Crystal, Space group, Method, Result, experimental value
Cs2LiTaO4, Cmc21, r2SCAN, mass per unit volume 5.25 g/cc; formation energy ΔEcp relative to the most competing phases 6 meV per atom; cohesion energy 5.30 eV atom⁻¹, -
SnSe₂, R3̄m, r²SCAN+rVV10, mass per unit volume 5.72 g/cc; formation energy ΔEcp relative to the most competing phases 6 meV per atom; cohesion energy 3.39 eV atom⁻¹, "SnSe2 (P-3m1): cohesive energy = 3.03 eV per atom (heats of formation); SnSe2 (trigonal, P-3m1): density = 6.01 g/cm³"
Ac₂CuSbTe₅, Pnma, r2SCAN, E_f -1.10 eV atom⁻¹, -
Lu₂ZrS₅, Pnma, "MPB, on r²SCAN+rVV10 with the gap of HSE06", short-wavelength limit of anomalous group-velocity dispersion in a waveguide 698 nm, -